InGaZnO4 in the amorphous phase, O atom (neighbours Ga at 1.83 Å (which has 4 O), In at 2.12 Å (5 O), In at 2.15 Å (5 O); 4.0 Å from the defect) at an O vacancy holding one H (charge +1; as H on metal; the missing O was bonded to 3 In; nearest metals In at 2.0 Å, In at 2.1 Å, In at 2.3 Å, Zn at 3.1 Å and In at 3.1 Å) / HSE06 on r²SCAN geometries (remark: such values missed their lab check; a learned potential made the glass) / ¹⁷O quadrupole coupling C_Q (eQV_zz/h) 5.37 MHz / quadrupolar asymmetry 0.59